Na4ZnP2 (R-3m) by r2SCAN+rVV10 => electron DOS mass mde 0.24 mₑ, effective density of states in the conduction band at 300 K 2.9e+18 cm^-3, energy separation to the next conduction band 2.22 eV, effective mass of holes 1.5 mₑ, DOS effective mass m*_DOS (holes) 3.6 mₑ, effective density of states for holes at T = 300 K 1.7e+20 cm^-3
Sr6Bi2AsN (P21/c) by r2SCAN+rVV10 => electron DOS mass mde 0.12 mₑ, effective density of states in the conduction band at 300 K 1.1e+18 cm^-3, energy separation to the next conduction band 0.25 eV, effective mass of holes 0.73 mₑ, DOS effective mass m*_DOS (holes) 0.87 mₑ, effective density of states for holes at T = 300 K 2e+19 cm^-3